DFT results

Within HSE06 hybrid DFT, hexagonal ZrO (P-62m) (remark: without LO-TO splitting) is found to have a highest optical phonon frequency at Γ of 536 cm^-1.